Relaxed structures from a DFT study of these cases:
- a Ga dangling bond (backed by three N) with Mg in place of the Ga near the interface of Si3N4 on the polar faces of Al0.25Ga0.75N
- a Ga dangling bond (backed by three N) near the interface of Si3N4 on the polar faces of Al0.25Ga0.75N

They can include metastable forms and reference structures, such as a clean host or a free molecule. Learned potentials proposed many of the starting structures, and made any amorphous part.

A periodic cell (Al20Ga54H20MgN146Si50, charge -1, net moment 1 μB), relaxed in HSE06:
291
Lattice="11.4786 0 0 -0.4415 11.4701 0 -0.3003 -0.2072 23.7841" pbc="T T T"
H 7.288 10.326 0.018
N 10.198 1.202 0.473
N 0.039 6.632 0.533
N 9.173 4.409 0.675
N 6.991 1.981 0.796
N 3.831 2.716 0.828
N 0.751 3.523 0.834
N 6.09 5.028 0.761
N 2.122 8.902 0.843
N 10.563 9.684 0.825
N 4.305 11.077 0.769
N 8.305 7.375 0.916
N 5.243 8.043 0.91
N 1.636 0.418 0.951
N 3.1 5.808 0.954
N 7.47 10.424 1.004
Ga 8.742 2.499 1.244
Ga 10.141 7.86 1.333
Al 9.251 10.972 1.319
Ga 6.536 0.277 1.424
Ga 3.362 0.895 1.434
Al 0.406 1.68 1.357
Ga 5.686 3.192 1.395
Ga 10.952 4.873 1.393
Ga 7.834 5.575 1.44
Ga 1.788 7.052 1.373
Al 0.838 10.193 1.423
Ga 2.58 4.097 1.456
Al 4.763 6.269 1.451
Ga 6.987 8.633 1.541
Ga 3.9 9.332 1.495
N 8.792 2.518 3.249
N 9.227 10.941 3.233
N 0.359 1.759 3.271
N 10.964 4.849 3.304
N 10.103 7.844 3.29
N 0.861 10.08 3.328
N 6.525 0.208 3.368
N 3.493 0.958 3.378
N 5.661 3.324 3.352
N 2.575 4.057 3.4
N 7.826 5.55 3.361
N 4.826 6.331 3.369
N 1.733 7.115 3.366
N 6.948 8.616 3.446
N 3.897 9.325 3.417
Ga 1.689 0.451 3.925
Ga 10.098 1.246 3.943
Ga 6.997 2.017 3.93
Al 3.041 5.832 3.922
Ga 10.547 9.651 3.933
Ga 3.903 2.757 3.993
Ga 0.804 3.524 3.967
Ga 9.202 4.289 3.951
Al 6.088 5.058 3.974
Ga -0.033 6.61 3.993
Ga 8.33 7.345 3.977
Al 5.215 8.081 4.013
Al 2.138 8.857 3.998
Ga 7.452 10.438 3.971
Ga 4.342 11.148 4.04
N 2.998 5.846 5.843
N 1.696 0.466 5.892
N 10.096 1.232 5.891
N 6.987 1.962 5.895
N 3.894 2.753 5.929
N 0.775 3.549 5.916
N 9.252 4.303 5.897
N 6.107 5.045 5.855
N -0.032 6.562 5.938
N 8.336 7.364 5.908
N 5.193 8.132 5.886
N 2.163 8.855 5.893
N 10.536 9.655 5.879
N 7.423 10.459 5.917
N 4.366 11.135 5.984
Al 6.547 0.218 6.536
Ga 8.759 2.501 6.519
Ga 5.667 3.261 6.542
Ga 2.57 4.054 6.53
Al 10.983 4.805 6.527
Ga 7.873 5.561 6.499
Ga 4.773 6.323 6.516
Al 1.722 7.097 6.493
Ga 10.113 7.878 6.537
Ga 6.975 8.648 6.506
Al 3.894 9.367 6.523
Ga 9.211 10.921 6.546
Ga 3.453 0.971 6.589
Ga 0.385 1.742 6.563
Ga 0.833 10.152 6.555
N 6.541 0.222 8.429
N 10.989 4.795 8.417
N 7.83 5.56 8.427
N 1.723 7.099 8.378
N 6.947 8.629 8.443
N 3.922 9.325 8.402
N 3.423 1.01 8.545
N 0.412 1.708 8.522
N 8.752 2.506 8.456
N 5.635 3.29 8.489
N 2.61 4.014 8.48
N 4.825 6.319 8.466
N 10.105 7.914 8.472
N 0.846 10.194 8.517
N 9.214 10.919 8.49
Ga 9.197 4.313 9.034
Ga -0.039 6.607 9.03
Ga 8.314 7.364 9.021
Al 5.223 8.092 9.03
Ga 10.085 1.241 9.115
Ga 6.973 2.001 9.112
Al 3.902 2.776 9.144
Ga 0.845 3.52 9.137
Al 6.108 5.04 9.054
Ga 3.021 5.82 9.097
Ga 2.157 8.862 9.111
Ga 7.427 10.415 9.087
Ga 4.316 11.129 9.084
Al 1.708 0.459 9.197
Ga 10.56 9.699 9.197
N 6.144 5.03 10.932
N 8.347 7.387 10.926
N 5.223 8.074 10.911
N 3.921 2.849 11.016
N 9.194 4.318 10.955
N 2.959 5.866 11.037
N -0.02 6.646 10.952
N 7.448 10.408 11.039
N 4.316 10.991 10.986
N 1.614 0.445 11.085
N 10.049 1.304 11.052
N 7.027 1.981 11.077
N 0.816 3.505 11.125
N 2.179 8.814 11.074
N 10.548 9.745 11.207
Ga 10.97 4.866 11.528
Ga 6.462 0.145 11.596
Al 0.341 1.707 11.64
Al 8.771 2.583 11.582
Ga 7.86 5.629 11.581
Ga 4.786 6.277 11.555
Ga 10.096 7.902 11.608
Ga 6.984 8.603 11.566
Al 3.944 9.264 11.587
Mg 3.495 0.97 11.701
Ga 5.672 3.269 11.664
Al 1.669 7.086 11.677
Ga 2.616 4.071 11.779
Ga 0.938 10.138 11.84
Ga 9.132 11.03 11.752
H 0.215 1.542 13.226
N 8.946 2.95 13.386
N 5.632 11.337 13.419
N 10.801 5.202 13.458
N 8.082 5.774 13.496
N 4.974 6.158 13.455
N 9.99 7.815 13.503
N 6.983 8.287 13.458
N 1.389 7.172 13.552
N 4.054 8.712 13.555
N 5.62 3.31 13.675
N 2.95 4.285 13.666
N 9.008 0 13.809
N 1.583 9.851 13.814
H 6.579 3.533 13.943
H -0.014 4.536 13.878
Si 9.153 4.567 13.928
H 4.267 9.66 13.906
Si 8.392 7.412 14.009
Si 5.479 7.647 14.04
Si -0.214 6.843 14.116
Si 4.567 4.683 14.194
H 0.442 2.653 14.3
Si 2.391 8.363 14.308
Si 5.48 1.26 14.37
H 9.309 10.983 14.353
Si 6.934 11.169 14.487
Si 8.795 1.72 14.554
N 0.554 3.38 15.019
N 7.195 1.373 15.075
Si 2.182 3.893 15.125
Si 0.901 10.606 15.114
N 1.521 0.807 15.386
N 10.675 10.645 15.535
N 9.202 4.323 15.597
N 3.368 2.722 15.713
N 8.462 7.851 15.721
N 4.627 0.397 15.816
N 10.071 1.832 15.764
N 5.686 7.657 15.757
N 6.596 10.179 15.82
N 4.689 4.837 15.943
N -0.387 6.786 15.872
Si 10.607 3.45 16.019
N 2.81 8.054 16.007
Si -0.113 0.809 16.123
Si 3.026 1.16 16.161
H 9.053 5.118 16.2
N 1.941 5.241 16.264
Si 7.033 8.587 16.297
Si 9.806 7.582 16.749
Si 4.538 3.337 16.823
Si 4.371 7.919 16.752
N 1.288 10.027 16.759
Si 5.256 10.842 16.796
H 6.375 2.007 16.881
Si 0.486 5.741 17.005
Si 3.438 5.383 17.055
Si -0.364 10.202 17.152
Si 2.513 9.157 17.448
N 4.252 9.543 17.424
N 11.054 4.207 17.467
N 5.689 2.343 17.563
H 6.804 6.054 17.702
N 2.574 1.355 17.802
N 10.304 8.914 17.793
N -0.157 0.316 17.858
N 9.398 6.434 17.946
N 6.85 0.114 18.043
N 4.045 6.693 17.956
N 7.088 8.758 18.017
N 3.508 3.997 18.061
H 1.995 0.631 18.196
N 0.599 6.738 18.444
H 8.751 2.138 18.499
Si 7.928 5.996 18.651
Si 7.369 10.353 18.734
Si 2.671 2.732 18.794
Si 10.056 3.888 18.903
Si 5.912 1.279 18.997
N 9.639 2.207 18.987
N 8.35 4.431 19.198
Si 10.564 6.511 19.228
N 2.101 8.84 19.19
Si 10.359 0.683 19.275
N 8.976 10.667 19.363
Si 10.11 9.296 19.489
Si 6.497 8.12 19.573
Si 4.266 6.278 19.67
N 4.979 -0.058 19.812
N 1.293 3.032 19.823
Si 1.598 7.262 19.787
N 10.923 4.976 19.935
N 3.794 2.303 19.997
N 5.42 4.909 20.033
N 2.557 5.857 20.13
N 7.495 6.857 20.108
N 4.891 7.921 20.128
N 6.387 2.489 20.216
N 9.896 7.773 20.173
N 6.636 9.749 20.174
Si 7.099 4.057 20.29
N 2.136 0.316 20.367
N -0.028 9.888 20.447
Si 1.717 10.06 20.425
Si 1.119 4.657 20.466
Si 4.888 3.369 20.609
Si 4.782 9.743 20.648
Si 3.769 0.736 20.653
Si 1.127 1.601 20.903
N 10.987 0.936 20.999
H -0.386 10.702 20.958
Si 8.69 7.372 21.32
N 0.693 7.36 21.404
H 0.149 8.221 21.352
N 3.141 9.887 21.519
Si 7.26 10.087 21.768
N 8.374 0.272 22.024
N 7.346 4.319 22.032
N 0.768 4.827 22.182
N 9.541 6.027 22.215
N 8.198 8.739 22.179
H 7.57 0.818 22.348
N 4.065 0.939 22.332
N 4.509 3.643 22.269
N 5.53 10.149 22.255
Si 9.811 1.253 22.375
N 1.665 2.297 22.393
N 10.105 3.032 22.383
H 5.465 6.138 22.392
Si -0.171 6.237 22.493
Si 8.955 4.403 22.686
Si 5.763 4.748 22.789
Si 4.051 10.828 22.803
Si 3.42 2.412 22.891
Si 0.366 3.347 22.895
H 1.891 8.684 23.607
H 10.215 9.459 23.588
H 7.953 7.333 23.691
H 4.972 7.889 23.676

A periodic cell (Al20Ga54H20MgN146Si50, charge -2), relaxed in HSE06:
291
Lattice="11.4786 0 0 -0.4415 11.4701 0 -0.3003 -0.2072 23.7841" pbc="T T T"
H 7.29 10.337 0.014
N 10.198 1.203 0.475
N 0.037 6.633 0.532
N 9.172 4.408 0.671
N 6.992 1.982 0.792
N 3.832 2.719 0.821
N 0.75 3.524 0.833
N 6.093 5.029 0.75
N 2.122 8.905 0.839
N 10.563 9.687 0.823
N 4.306 11.077 0.768
N 1.636 0.42 0.948
N 3.1 5.811 0.948
N 8.306 7.378 0.912
N 5.244 8.046 0.904
N 7.471 10.427 1.001
Ga 8.743 2.501 1.244
Ga 10.14 7.862 1.332
Al 9.251 10.975 1.319
Ga 6.536 0.279 1.423
Ga 3.363 0.898 1.429
Al 0.406 1.681 1.357
Ga 5.688 3.195 1.389
Ga 10.95 4.875 1.389
Ga 7.834 5.578 1.434
Al 4.765 6.271 1.442
Ga 1.788 7.054 1.369
Al 0.839 10.196 1.422
Ga 2.581 4.099 1.45
Ga 6.987 8.637 1.537
Ga 3.9 9.333 1.493
N 8.792 2.523 3.245
N 9.227 10.945 3.23
N 0.359 1.762 3.268
N 5.662 3.329 3.344
N 10.963 4.854 3.299
N 10.103 7.85 3.287
N 0.861 10.084 3.324
N 6.526 0.213 3.365
N 3.494 0.963 3.372
N 2.576 4.062 3.394
N 7.826 5.555 3.355
N 4.827 6.336 3.361
N 1.733 7.12 3.36
N 6.948 8.622 3.441
N 3.897 9.329 3.413
Ga 1.69 0.456 3.926
Ga 10.098 1.25 3.944
Ga 6.997 2.022 3.931
Al 3.041 5.837 3.919
Ga 10.547 9.656 3.935
Ga 3.904 2.762 3.991
Ga 0.804 3.529 3.965
Ga 9.202 4.294 3.95
Al 6.088 5.063 3.97
Ga -0.034 6.615 3.992
Ga 8.33 7.35 3.977
Al 5.216 8.087 4.012
Al 2.139 8.862 3.997
Ga 7.452 10.443 3.973
Ga 4.343 11.154 4.04
N 6.108 5.054 5.847
N 2.998 5.855 5.835
N 1.697 0.473 5.888
N 10.095 1.239 5.887
N 6.988 1.969 5.89
N 3.895 2.759 5.923
N 0.773 3.557 5.909
N 9.252 4.31 5.891
N -0.032 6.57 5.934
N 8.335 7.373 5.904
N 5.194 8.142 5.883
N 2.164 8.863 5.889
N 10.534 9.663 5.876
N 7.422 10.467 5.914
N 4.368 11.142 5.98
Al 6.548 0.227 6.543
Ga 8.759 2.509 6.524
Ga 5.67 3.269 6.544
Ga 2.57 4.062 6.528
Al 10.982 4.812 6.528
Ga 7.874 5.57 6.499
Ga 4.773 6.332 6.516
Al 1.723 7.105 6.494
Ga 10.112 7.887 6.541
Ga 6.976 8.657 6.514
Al 3.895 9.377 6.529
Ga 3.455 0.977 6.592
Ga 0.384 1.75 6.565
Ga 0.831 10.158 6.558
Ga 9.21 10.929 6.554
N 6.542 0.236 8.43
N 10.989 4.805 8.414
N 7.832 5.571 8.42
N 1.724 7.11 8.373
N 6.947 8.643 8.446
N 3.922 9.34 8.404
N 3.425 1.016 8.54
N 0.411 1.719 8.515
N 8.754 2.516 8.452
N 5.639 3.301 8.481
N 2.609 4.025 8.469
N 4.825 6.332 8.457
N 10.104 7.926 8.471
N 0.842 10.201 8.512
N 9.21 10.929 8.491
Ga 9.196 4.322 9.042
Ga -0.04 6.618 9.033
Ga 8.312 7.373 9.03
Al 5.223 8.105 9.036
Ga 10.084 1.25 9.127
Ga 6.976 2.014 9.13
Al 3.904 2.787 9.142
Ga 0.846 3.529 9.142
Al 6.109 5.052 9.055
Ga 3.022 5.828 9.097
Ga 2.155 8.874 9.115
Ga 7.423 10.431 9.11
Ga 4.323 11.144 9.106
Al 1.706 0.468 9.194
Ga 10.555 9.713 9.213
N 6.146 5.052 10.917
N -0.019 6.659 10.948
N 8.345 7.398 10.93
N 5.22 8.09 10.91
N 3.921 2.866 10.992
N 9.193 4.331 10.956
N 2.96 5.879 11.027
N 4.328 11.009 11.006
N 1.597 0.448 11.066
N 10.05 1.312 11.051
N 7.04 1.995 11.083
N 0.817 3.515 11.121
N 2.177 8.827 11.075
N 7.439 10.427 11.055
N 10.538 9.758 11.212
Ga 10.97 4.877 11.531
Ga 6.466 0.177 11.642
Al 0.337 1.714 11.641
Al 8.784 2.593 11.609
Ga 7.852 5.636 11.596
Ga 4.79 6.288 11.556
Ga 10.094 7.915 11.613
Ga 6.983 8.619 11.577
Al 3.943 9.279 11.588
Mg 3.456 1 11.729
Ga 5.673 3.279 11.689
Al 1.671 7.093 11.675
Ga 2.63 4.077 11.779
Ga 0.929 10.151 11.843
Ga 9.115 11.052 11.811
H 0.254 1.536 13.225
N 9.044 2.956 13.394
N 10.815 5.229 13.449
N 4.956 6.189 13.45
N 6.098 -0.049 13.492
N 8.1 5.779 13.504
N 1.396 7.172 13.548
N 9.995 7.832 13.507
N 6.984 8.271 13.453
N 5.569 3.349 13.598
N 4.051 8.721 13.556
N 2.972 4.317 13.652
N 9.008 0.027 13.781
N 1.557 9.836 13.827
H 0.008 4.563 13.867
Si 9.176 4.573 13.933
H 4.26 9.648 13.945
H 6.476 3.215 14.036
Si 8.396 7.418 14.007
Si 5.483 7.654 14.037
Si 4.697 0.736 14.077
Si -0.209 6.856 14.111
Si 4.615 4.677 14.159
H 0.479 2.674 14.294
Si 2.389 8.359 14.309
H 9.256 10.966 14.343
Si 7.363 -0.065 14.625
Si 8.91 1.751 14.611
N 0.597 3.435 14.974
Si 2.219 3.911 15.1
Si 0.882 10.587 15.13
N 7.466 1.442 15.343
N 1.49 0.789 15.41
N 9.274 4.344 15.599
N 10.661 10.624 15.573
N 3.341 2.687 15.707
N 8.464 7.874 15.719
N 4.466 0.238 15.793
N 10.197 1.873 15.793
N 5.689 7.656 15.757
N 6.532 10.193 15.79
N 4.71 4.798 15.924
N -0.368 6.806 15.875
Si 10.687 3.483 16.01
N 2.818 8.059 16.009
Si -0.099 0.785 16.166
Si 2.957 1.148 16.2
H 9.093 5.12 16.216
N 1.976 5.252 16.266
Si 7.025 8.619 16.271
Si 9.805 7.585 16.744
H 6.37 1.93 16.786
Si 4.55 3.285 16.771
Si 4.375 7.901 16.756
N 1.287 10.011 16.776
Si 5.221 10.803 16.794
Si 3.48 5.349 17.046
Si 0.521 5.76 17.002
Si -0.36 10.178 17.177
N 5.66 2.238 17.493
N -0.375 4.225 17.475
Si 2.517 9.143 17.455
N 4.255 9.505 17.471
H 6.808 6.045 17.694
N 2.544 1.347 17.837
N 10.302 8.897 17.817
N -0.142 0.284 17.897
N 9.403 6.429 17.939
N 6.829 0.071 18.044
N 3.543 3.962 18.045
N 4.066 6.666 17.951
N 7.091 8.751 18.005
H 1.954 0.636 18.237
H 8.856 2.122 18.337
N 0.609 6.743 18.452
Si 7.933 5.99 18.64
Si 7.366 10.338 18.73
Si 2.672 2.738 18.798
Si 10.075 3.887 18.889
Si 5.916 1.258 18.958
N 9.654 2.201 18.965
N 8.361 4.427 19.188
Si 10.567 6.51 19.219
N 2.1 8.835 19.206
Si 10.356 0.675 19.284
N 8.968 10.66 19.38
Si 10.105 9.29 19.505
Si 6.493 8.111 19.557
Si 4.271 6.269 19.665
N 4.97 -0.061 19.812
N 1.286 3.034 19.825
Si 1.603 7.257 19.796
N 10.922 4.978 19.938
N 3.767 2.307 20.024
N 5.425 4.905 20.033
N 2.561 5.849 20.132
N 7.496 6.852 20.099
N 4.891 7.91 20.128
N 6.376 2.484 20.172
N 9.899 7.762 20.181
N 6.631 9.735 20.173
Si 7.104 4.042 20.268
N 2.131 0.307 20.385
Si 1.714 10.052 20.438
Si 1.117 4.657 20.465
N -0.033 9.878 20.471
Si 4.89 3.363 20.595
Si 4.781 9.738 20.642
Si 3.766 0.735 20.654
Si 1.126 1.601 20.903
N 10.982 0.938 21.004
H -0.386 10.699 20.974
Si 8.686 7.362 21.314
N 0.698 7.356 21.414
H 0.156 8.218 21.36
N 3.142 9.877 21.529
Si 7.26 10.076 21.762
N 8.374 0.263 22.031
N 7.351 4.298 22.017
N 0.766 4.825 22.183
N 9.537 6.02 22.217
N 8.197 8.728 22.179
N 4.068 0.934 22.335
N 4.521 3.635 22.262
N 5.532 10.144 22.254
H 7.572 0.802 22.37
Si 9.81 1.249 22.376
N 1.665 2.297 22.395
N 10.107 3.028 22.384
H 5.484 6.135 22.382
Si -0.175 6.234 22.491
Si 8.955 4.396 22.679
Si 5.772 4.741 22.775
Si 4.053 10.822 22.8
Si 3.424 2.411 22.882
Si 0.367 3.345 22.894
H 1.891 8.687 23.604
H 10.215 9.461 23.585
H 7.956 7.341 23.687
H 4.973 7.896 23.669
